Computed values

We ran r2SCAN+rVV10 with HSE06 band edges on AlSb (111)B on Sb₂Te₂Se (0001) and found that its valence offset (film less substrate) is 0.384 eV and its conduction offset (film less substrate) is 1.73 eV.
When the Cu (110)–ML PtTe₂ interface is calculated with r2SCAN+rVV10 with HSE06 band edges (remark: this method failed a lab check: a barrier's change between two contacts, against spectra), the electron barrier is 0.700 eV and the hole barrier is -0.0493 eV.
We ran hybrid DFT (HSE06) on Cd2TeF2 [P-3m1] and found that its calculated least direct gap is 1.07 eV and its calculated band gap with spin-orbit coupling is 0.68 eV.
When LaCuO₂ (011̄2) on BaSrTi₂O₆ (110) [perovskite (100)] is calculated with r2SCAN+rVV10 with HSE06 band edges, the valence offset (film less substrate) is 0.789 eV and the conduction offset (film less substrate) is 1.30 eV.
When In0.25Ga0.75N/In0.125Al0.875N on GaN(10−10) is calculated with HSE06+SOC (remark: this method failed a lab check: barrier for holes), the hole barrier from the first layer into the second is 0.599 eV.
When PtAlSbO₆ [P4₂nm, No. 102] is calculated with hybrid DFT (HSE06), the calculated least direct gap is 3.26 eV.
We ran r2SCAN+rVV10 with HSE06 band edges on P42/mnm MgF2(110) on P42/nmc ZrO2(100) and found that its valence offset (film less substrate) is -2.74 eV and its conduction offset (film less substrate) is 1.20 eV.
When Fm-3m Pt(100) on R-3m NaRhO2(10-14) is calculated with r2SCAN+rVV10, the shortest distance across is 2.12 Å and the interface dipole is 1.97 eV.
When the InF₃ (011̄2)/Ta₃N₅ (001) interface, lattice match 2 is calculated with r2SCAN+rVV10, the work of separation is 1.10 J/m², the shortest distance across is 2.10 Å and the interface dipole is 0.584 eV.
We ran r2SCAN+rVV10 with HSE06 band edges on CaF₂ (110) on ZnSiN₂ (010) and found that its valence offset (film less substrate) is -3.60 eV and its conduction offset (film less substrate) is 1.02 eV.
When the ZnₓCd₁₋ₓSe (x = 0.1875)/CdₓMg₁₋ₓSe (x = 0.1875) heterojunction on a (001) Zn₀.₃₇₅Cd₀.₆₂₅Se substrate is calculated with HSE06+SOC, the electron barrier from the first layer into the second is 0.883 eV, the hole barrier from the first layer into the second is 0.659 eV, the calculated first layer's gap is 1.47 eV and the calculated second layer's gap is 3.02 eV.
We ran r2SCAN+rVV10 on the Mo (111)/Mg₄Nb₂O₉ (0001) interface and found that its shortest distance across is 2.12 Å and its interface dipole is 1.36 eV.
We ran r2SCAN with HSE06 band edges on ScSi on BAs(001) (remark: this method failed a lab check: a barrier's change between two contacts on one III–V crystal; this method failed a lab check: a barrier's change between two nitrides or other such compounds on Si or Ge) and found that its electron barrier is 1.08 eV and its hole barrier is 0.680 eV.
When CaSi on GaP(001) is calculated with DFT (r2SCAN), the interface energy is -0.212 J/m².
We ran DFT (PBEsol) on PaAl3 [P63/mmc] and found that its net moment is 0.00 μB per atom.
When the GaN/InₓAl₁₋ₓN (x = 0.0625) heterojunction on a (0001) In₀.₀₆₂₅Ga₀.₉₃₇₅N substrate is calculated with HSE06+SOC, the electron barrier from the first layer into the second is 0.990 eV, the calculated first layer's gap is 3.15 eV and the calculated second layer's gap is 4.59 eV.